HSE06 predicts that Hf2Na2O5 [C2/m, no. 12] has a theoretical energy band gap of 5.04 eV. r2SCAN gives half-Heusler TiPtGe [F-43m] (-1% uniaxial strain along [001]) a min. optical phonon freq. at Γ (imag. as negative) of 197.5 cm⁻¹.